beta-silicon nitride, vacancy–Hf complex (V_N–Hf_Si), on N bonded to 3 Si at 1.73 Å on average, magnetization 0 μB per cell at charge +1 and 1 μB per cell at charge 0 by r2SCAN meta-GGA (remark: from an extrapolated curve; such barriers missed their lab check, and real ones can be far lower) → classical capture barrier from the configuration-coordinate curves (electron capture at charge +1) 2.40 eV